{"formula": "clean Ru(0001) vs. methylated amorphous SiO2 as a proxy for SiOCH, with Si-CH3 and OH densities of 2.8 and 1.4 nm⁻²", "case": "initial uptake of (ethylcyclopentadienyl)(pyrrolyl)ruthenium after the inhibitor acetic acid (100 Pa; a full layer wherever it stays), precursor at 10 Pa", "xc": "transition-state theory on optB88-vdW//r2SCAN+rVV10 (no better than guessing on published processes)", "remark": "r2SCAN+rVV10 missed its lab check on sticking probabilities; first steps on ideal surfaces, not a film's selectivity; one patch of a glass that a learned potential made; the slab may have a lower form; this approach missed its lab check on selectivity; uptake on Ru(0001) is rough; uptake on SiOCH may be too low", "log10 of the uptake rate ratio of Ru(0001) to SiOCH at 150 °C": -53.1, "log10 of the uptake rate ratio of Ru(0001) to SiOCH at 250 °C": -43.9, "log10 of the uptake rate ratio of Ru(0001) to SiOCH at 350 °C": -37.6}